* Pb3Br7 (space group C2/m): r2SCAN+rVV10 mass per unit volume 6.08 g/cm³, cohesion energy 2.88 eV atom⁻¹
* tetragonal InNi6Sb (space group P4/mmm, no. 123): r²SCAN mass per unit volume 9.72 g/cm³, energy above the convex hull of competing phases 37 meV atom⁻¹, cohesion energy 4.19 eV atom⁻¹, DOS at EF 0.59 per eV per atom
* (103)-oriented tetragonal V2Hf surface (space group I41/amd, no. 141): r²SCAN WF 3.7 eV
* SnO, doped with 10^20.1 cm⁻³ Na, grown at 400 °C with anion share 1 and 10^−2.5 bar of hydrogen, annealed at 275 °C: VASP (PBEsol) (remark: hydrogen from H2 or its compound with the anion, whichever gives it the lower chemical potential; in holes, at the solubility limit) log₁₀(doping limit/cm⁻³) 19.36
* tetragonal ZnCl2 (space group P42/nmc, no. 137): rev-vdW-DF2 mass per unit volume 3.12 g/cm³, energy above the convex hull of competing phases -667 meV atom⁻¹; vs experiment: density 3.09 g/cm³ (β, calculated from lattice parameters)
* orthorhombic CrSr3N4 (space group Pbca, no. 61): HSE06 computed minimum direct energy gap 2.55 eV
* monoclinic BiKO2 (space group C2/c, no. 15): r2SCAN+rVV10 mass per unit volume 6.31 g/cm³, energy above the convex hull of competing phases -46 meV atom⁻¹, cohesion energy 3.84 eV atom⁻¹
* (110)-oriented cubic Y3La surface (space group Pm-3m, no. 221): PBE WF 3.0 eV
* orthorhombic GdNa3Cs2O4 (space group Ibam, no. 72): r²SCAN formation energy -1.8 eV atom⁻¹
* rock-salt BaO (space group Fm-3m): HSE06 volume 21 Å³ per atom
* beta-BaZn2As2 (space group I4/mmm): r2SCAN+rVV10 magnetization M 0.0 μB/atom
* yuanjiangite (SnAu), (10-12) surface plane: PBE specific surface energy 0.6 J m⁻²
* La2RuTl (space group P4/mmm): r2SCAN+rVV10 mass per unit volume 9.19 g/cm³, energy above the convex hull of competing phases 62 meV atom⁻¹, cohesion energy 4.72 eV atom⁻¹, DOS at EF 0.67 per eV per atom
* tetragonal Ga2Ra3O5Br2 (space group I4/mmm, no. 139): r2SCAN+rVV10 volume 19 Å³ per atom
* tetragonal Pd5Sc4Na2 (space group I4/mmm, no. 139): r2SCAN+rVV10 formation energy -0.7 eV atom⁻¹
* tetragonal V4ScLu3O16 (space group P-4m2, no. 115): r²SCAN mass per unit volume 5.70 g/cm³, energy above the convex hull of competing phases 6 meV atom⁻¹, cohesion energy 6.60 eV atom⁻¹